Calculations on Hg$_{3}$O$_{2}$ (No. 155) with HSE yield a calculated smallest valence-to-conduction band separation at the same k-point of 2.27 eV.
With HSE, we obtain for Mo8BS16Cl3 (R32) a calculated smallest valence-to-conduction band separation at the same k-point of 2.13 eV.
Calculations on Ge$_{3}$Ir$_{4}$LaP$_{9}$ (No. 146) with HSE yield a calculated smallest valence-to-conduction band separation at the same k-point of 0.46 eV.
Calculations on BiKMg$_{2}$Se (No. 11) with HSE yield a calculated smallest valence-to-conduction band separation at the same k-point of 2.07 eV.
Calculations on KO$_{6}$PbTaTi (No. 160) with HSE yield a calculated smallest valence-to-conduction band separation at the same k-point of 3.96 eV.
With r2SCAN+U, we obtain for CrVO$_{4}$ (chromium orthovanadate) (No. 74) a calculated smallest valence-to-conduction band separation at the same k-point of 1.34 eV.
Calculations on BeP$_{2}$ (beryllium diphosphide) (No. 4) with HSE yield a calculated smallest valence-to-conduction band separation at the same k-point of 1.98 eV, a volumetric mass density of 2.44 g/cm^3 and a formation energy with respect to competing phases of 50 meV atom⁻¹. Experiment gives BeP2 (phase not stated) a density of 2.49 g/cm³.
Calculations on Al$_{2}$GeIn$_{2}$Te$_{4}$ (No. 5) with HSE yield a calculated smallest valence-to-conduction band separation at the same k-point of 1.94 eV.
Calculations on Ba3PdO4 (Cmcm) with HSE yield a calculated smallest valence-to-conduction band separation at the same k-point of 2.54 eV and a calculated E$_{gap}$ with SO coupling of 2.03 eV.
With HSE, we obtain for LiCaN (Pca21) a calculated smallest valence-to-conduction band separation at the same k-point of 2.51 eV.
Calculations on CaO (quicklime) (No. 194) with HSE yield a calculated smallest valence-to-conduction band separation at the same k-point of 5.55 eV and a volumetric mass density of 3.35 g/cm^3. In the lab, CaO (NaCl structure, Fm-3m) shows a smallest direct gap of 6.88 eV (2 K, at X). In the lab, CaO (cubic, Fm-3m) shows a density of 3300 kg/m³ (293 K).
With r2SCAN+U, we obtain for Y2NiGeO6 (P21/c) a calculated smallest valence-to-conduction band separation at the same k-point of 3.85 eV.
With HSE, we obtain for BiCsSb (No. 12) a calculated smallest valence-to-conduction band separation at the same k-point of 0.62 eV.
Calculations on NaAg3Sc4S8 (R-3m) with HSE yield a calculated smallest valence-to-conduction band separation at the same k-point of 2.72 eV.
With HSE, we obtain for BiCoTh (No. 216) a calculated smallest valence-to-conduction band separation at the same k-point of 1.63 eV.
Calculations on LuCl$_{3}$ (lutetium(III) chloride) (No. 167) with HSE yield a calculated smallest valence-to-conduction band separation at the same k-point of 6.45 eV.